Formula, Space group, Functional, Unit-cell edge length a [Å], Cell length c [Å], ρ [g/cm3], Average nearest-neighbour interatomic distance [Å], Shortest Mo–neighbor distance in the first coordination shell [Å], Distance from Mo to its farthest first-shell neighbor [Å]
Ta₇Mo, R3̄m, DFT-r2SCAN, 4.637, 22.87, 15.94, 2.813, 2.797, 2.823